First-principles data

Compound, Space group, Case, Method, Enthalpy of formation [eV atom⁻¹]
TlSnBi, P3m1, -, mBEEF, 0.10
Ir4CoPtNi2, P-4m2, 2 + 2 superlattice, hybrid DFT (HSE06), 0.18